Calculated properties

Compound & Space group & System & Theory & Remark & Result \\
\hline
clean GaN(10-10) surface & - & F atom (bonded to W; F-W 1.95 Å; one of 2 alike) of intact adsorbed WF6, at a coverage of 1.01/nm² & r2SCAN on r2SCAN+rVV10 geometries & partly dissociated, with a bond stretched by over 18%; less sure, as electrons probably drifted into a level that the hole pulls down & final-state Bader charge of F, including the core-hole charge -0.01 e; Bader electrons gained by the adsorbate upon core-hole creation (overestimates the charge transfer) 0.26 \\
GeSe$_{2}$ (amorphous) & - & reaction Ge-Se + H2O → Ge-OH + H-Se of one molecule with one Ge-Se bond, product of attack on a representative 2.36 Å Ge–Se bond, attacked Ge initially coordinated by 4 Se, leaving Se by 2 Ge at 95° to that bond & r2SCAN+rVV10 & a learned potential made the glass; other bonds change too & atoms-in-molecules (AIM) charge on the Ge undergoing attack 1.36 e; leaving Se Bader charge -0.19 e; AIM charge on the oxygen atom from the reactant molecule -1.22 e; QTAIM charge of the transferred H atom -0.02 e \\
NH$_{3}$(ads) → NH$_{2}$(ads) + H(ads) over Si-precovered (10.3 per nm²) Ru/Si-terminated RuSi(110) of the CsCl type & - & cell cross-section 0.97 nm^2 & r2SCAN+rVV10//rev-vdW-DF2 & not checked against measurements & reaction energy at infinite separation of the adsorbed species -0.44 eV \\
solid Cr(C5Me5)(C6H10)(NO) (C6H10 has SMILES C=C(C)C(=C)C) & - & molecular crystal, sp. gr. P21/c, Z(primitive) = 4 & rev-vdW-DF2 & - & average chromium–nitrogen bond length 1.658 Å; average chromium–carbon bond length 2.202 Å; shortest C···H contact between neighbouring molecules 2.69 Å; minimum intermolecular H–H distance 2.14 Å; shortest O···H contact between neighbouring molecules 2.51 Å \\
CH$_{3}$CH(C)NCHCNC(CH$_{2}$)CH$_{2}$* + O* → CH$_{3}$CH(C)NCHCNC(CH)CH$_{2}$* + OH* on Ni(111) & - & - & r2SCAN+rVV10//rev-vdW-DF2 & not checked against measurements & reaction energy at infinite separation of the adsorbed species 0.55 eV \\
cassiterite (SnO$_{2}$) & - & defect pair of a Ga-for-Sn substitution and an In-for-Sn substitution, most favourable atomic arrangement for each defect charge & HSE06 & the pair may not be bound; the supercell may bias an open shell's anisotropy; not checked against measurements & CTL (-1/-2) referenced to the valence band edge, cell volume changed hydrostatically by -1.5% 1.348 eV; CTL (-1/-2) referenced to the valence band edge, cell volume changed hydrostatically by +1.5% 1.343 eV; (-1/-2) charge transition level above the VBM at -2% biaxial strain in the (001) plane 1.343 eV; (-1/-2) charge transition level above the VBM at +2% biaxial strain in the (001) plane 1.345 eV; ε(-1/-2) − E$_{VBM}$ under [100] uniaxial stress at -1% strain 1.348 eV; ε(-1/-2) − E$_{VBM}$ under [100] uniaxial stress at +1% strain 1.349 eV \\
the reaction AlH(CH3)2* → Al(CH3)2* + H* on Al-terminated Al3Ta(110) precovered with 3.6 N(CH3)2 per nm² & - & 1.4 nm² cell & r2SCAN+rVV10//rev-vdW-DF2 & this method puts whole depositions too far uphill; the layer rearranges into a higher form than its reference, and a lower one may exist & reaction energy at infinite separation of the adsorbed species -0.25 eV \\
amorphous SiO$_{2}$ surface with Si-CH$_{3}$ species at an areal density of 4.1 nm⁻² & - & O atom (in a molecule with no bond to the surface; bonded to C; one of 6 alike) of intact adsorbed dicobalt hexacarbonyl tert-butylacetylene, at a coverage of 0.69/nm² & r2SCAN ΔSCF on r2SCAN+rVV10 geometries & not checked against measurements; one small patch, and a learned potential made the glass & initial-state part of the O 1s shift (relative to O bonded to C in gaseous CCTBA) -0.37 eV \\
crystalline Si$_{3}$Ge (P-4m2) with 3.8×10²⁰ cm⁻³ of Bi impurities at 1.04% Si-site occupancy & - & chemically ordered alloy, neutral supercell dopants, site coordinated by 2 Si + 2 Ge, host r2SCAN lattice constants, mm2 site symmetry, SOC neglected & r²SCAN & not checked against measurements; another form is close in energy, and other methods may prefer it & Fermi energy measured from the bottom of the conduction band for rigid filling of the undoped host bands with as many electrons 0.299 eV; rigid-band density of states at the Fermi level of the undoped host at the same electron concentration 3.1e+21 per eV per cm³ \\
bixbyite In2O3 & Ia-3 & Se on O's site, charge +1, spin 1/2, about C1 symmetry, nucleus: Se with 1 O at 2.36 Å and 4 In at 2.42 to 2.90 Å, part of the defect and with the most spin & r2SCAN on HSE06 geometries & this charge is never the stable one; the isotropic part lacks core polarization; in a test radical the isotropic part was over 25% off the all-electron value & Fermi contact hyperfine parameter a of ⁷⁷Se 393 MHz; axial part b of the ⁷⁷Se hyperfine interaction (A∥ = a$_{iso}$ + 2b) 216 MHz \\
amorphous indium gallium zinc oxide with an atomic ratio of In:Ga:Zn = 1:1:4 & - & O atom (bonded to 1 In, 1 Ga and 2 Zn; 3.07 Å from the defect) at an O vacancy (charge +2; the missing O was bonded to 1 Ga and 2 Zn; nearest metals Zn at 2.1 Å, Zn at 2.3 Å, Ga at 2.9 Å, Zn at 3.1 Å and Zn at 3.2 Å) & HSE06 on r2SCAN geometries & such values missed their lab check; a learned potential made the glass & ¹⁷O quadrupole coupling C_Q (eQV_zz/h) 4.38 MHz \\
shorted metal-ferroelectric-metal structure of Pca2_1 Hf$_{0.5}$Zr$_{0.5}$O$_{2}$(111) with Ru(0001) as top and bottom electrodes & - & film 6 cation planes thick, ordered alloying, hcp Ru at the film's in-plane lattice constant, sharp monodomain, cubic fluorite reference for P, Ta monolayer substituting the top electrode's film-side first plane, polarization pointing from the bottom interface toward the top & TASK on r2SCAN+rVV10 geometries & not checked against measurements; the film became distorted at an interface & out-of-plane E-field in the film (negative if depolarizing) -4.1 MV/cm \\
V$_{2}$N & P-31m, No. 162 & vacancy-mediated Mn diffusion, V-site substitutional–vacancy pair, vacancy also on the V site & r²SCAN & - & Q$_{B}$(Mn, TS) from Bader charge analysis 0.33 e; local magnetic moment on Mn in the transition state 1.97 μB; saddle-point relaxation volume -1.1 Å³; d$_{min}$(Mn-N) at the TS 1.93 Å; d$_{min}$(Mn-V) at the TS 2.27 Å \\
W-site Bi in amorphous WSi$_{2}$ & - & mean value over the sites sampled & RPBE on r2SCAN geometries & not checked against measurements; a learned potential made the glass; some hops don't start from their lowest state; some hops differ from the host atom's; sites were chosen for an easy hop of the host's atom & energy gained on bringing a W vacancy from far away to a neighbouring site 1.05 eV \\
gaseous CuCp(C2H4) & - & name: (cyclopentadienyl)(ethylene)copper & binary-encounter-Bethe (BEB) theory on G0W0 levels//ωB97X-D3(BJ) & not checked against measurements & total electron impact ionisation cross-section at 50 eV 19.6 Å²; total electron impact ionisation cross-section at 70 eV 21.1 Å²; total electron impact ionisation cross-section at 100 eV 21.0 Å²; total electron impact ionisation cross-section at 200 eV 17.6 Å²; total electron impact ionisation cross-section at 500 eV 11.0 Å²; total electron impact ionisation cross-section at 1000 eV 6.86 Å² \\
PtSi & Pnma, No. 62 & MnP prototype, b < a < c setting, [010] tensile loading, other stresses relaxed to zero & r²SCAN & in r2SCAN the structure is unstable, or nearly so, even before it's strained & true stress σ at a tensile strain of 15% 19.4 GPa; true stress σ at a tensile strain of 16.2% 19.1 GPa; true stress σ at a tensile strain of 17.5% 17.3 GPa \\